Computed values

1. cubic Cr$_{2}$GaSe$_{4}$ (Fd$\bar{3}$m): DFT (r2SCAN) site moments (Ga) 0.07 μB, site moments (Cr) 3.20 μB, site moments (Se) -0.08 μB
2. monoclinic YLi$_{4}$SbO$_{6}$ (C2): DFT (r2SCAN) electron mass (at 10° from [101]) 0.48 m_e, electron mass (along b) 0.49 m_e, electron mass (at 12° from [10−1]) 0.70 m_e